Calculated properties

A Zn atom (neighbours O at 1.93, 1.95 and 1.96 Å; nearest metal Zn at 2.86 Å; 1.76 Å from the defect) at an O vacancy (charge +1; the missing O was bonded to 2 Ga and 2 Zn; nearest metals Zn at 1.8 Å, Zn at 1.8 Å, Ga at 2.1 Å, Ga at 2.4 Å and Ga at 3.5 Å) in amorphous ternary oxide containing gallium and zinc in a mole ratio of 2 to 1 was studied in HSE06 on r²SCAN geometries (remark: not checked against measurements; a learned potential made the glass; the isotropic part lacks core polarization; this form is never the stable one in HSE06), where its ⁶⁷Zn isotropic hyperfine parameter A_iso equals 105 MHz, its smallest-magnitude principal component of the zinc-67 hyperfine interaction equals 98.0 MHz, its principal ⁶⁷Zn HFCC (middle in magnitude) equals 100 MHz and its ⁶⁷Zn hyperfine coupling A_zz (largest-magnitude principal value) equals 118 MHz.
Within r²SCAN, a Zn atom (neighbours O at 1.89, 1.91 and 2.05 Å; H at 1.82 Å; nearest metal Zn at 3.17 Å; 1.82 Å from the defect) at an O vacancy with one H 2.7 Å away (charge 0; as H on metal; the missing O was bonded to 1 In, 1 Ga and 1 Zn; the metals nearest to the vacant site are In at 2.0 Å, Zn at 2.1 Å, Zn at 2.3 Å, Zn at 3.1 Å and In at 3.2 Å) in amorphous form of InGaZnO4 (remark: not checked against measurements; a learned potential made the glass; the structure isn't a minimum in HSE06; it may ionize in a larger cell; the isotropic part lacks core polarization; this form is never the stable one in HSE06) is found to have a ⁶⁷Zn isotropic hyperfine parameter A_iso of 8.5 MHz, a smallest-magnitude principal component of the zinc-67 hyperfine interaction of 6.0 MHz, a principal ⁶⁷Zn HFCC (middle in magnitude) of 6.8 MHz and a ⁶⁷Zn hyperfine coupling A_zz (largest-magnitude principal value) of 12.6 MHz.